harmonic transition-state theory on rev-vdW-DF2 gives the dissociation of adsorbed acac into adsorbed CH3C(O)CC(CH3)O and H on Mo(110) (acac: acetylacetonate) (remark: this method missed its lab check on barriers) a log10(kf/s⁻¹) at 200 °C of 9.3, a log10(kf/s⁻¹) at 300 °C of 10.0, a log10(kf/s⁻¹) at 400 °C of 10.5 and a log₁₀(k_−1/s⁻¹), reverse step, per site with θ = 1 for each reacting adsorbate, T = 300 °C of 3.8.

harmonic transition-state theory on r2SCAN+rVV10//rev-vdW-DF2 gives Ru(10-15): O2* → 2 O* (remark: the same calculation in rev-vdW-DF2 missed its lab check on barriers; it probably has a faster way to split) a log10(kf/s⁻¹) at 200 °C of 12.8, a log10(kf/s⁻¹) at 300 °C of 12.9, a log10(kf/s⁻¹) at 400 °C of 12.9, a log₁₀(k_−1/s⁻¹), reverse step, per site with θ = 1 for each reacting adsorbate, T = 300 °C of -20.2 and a log10 of the reactive sticking coefficient at 300 °C of 0.0.

harmonic transition-state theory on optB88-vdW//rev-vdW-DF2 gives the decomposition of the OH adsorbate to H and O adatoms on iridium (111) (remark: the same calculation in rev-vdW-DF2 missed its lab check on barriers) a log10(kf/s⁻¹) at 200 °C of 4.4, a log10(kf/s⁻¹) at 300 °C of 5.9, a log10(kf/s⁻¹) at 400 °C of 7.0 and a log₁₀(k_−1/s⁻¹), reverse step, per site with θ = 1 for each reacting adsorbate, T = 300 °C of 2.9.

harmonic transition-state theory on optB88-vdW//rev-vdW-DF2 gives H abstraction from adsorbed SiHOC(CF3)(CHC(CF3)(O)), giving SiOC(CF3)(CHC(CF3)(O))* + H*, on Rh(111) (remark: the same calculation in rev-vdW-DF2 missed its lab check on barriers) a log10(kf/s⁻¹) at 200 °C of 11.2, a log10(kf/s⁻¹) at 300 °C of 11.6, a log10(kf/s⁻¹) at 400 °C of 11.8 and a log₁₀(k_−1/s⁻¹), reverse step, per site with θ = 1 for each reacting adsorbate, T = 300 °C of 10.3.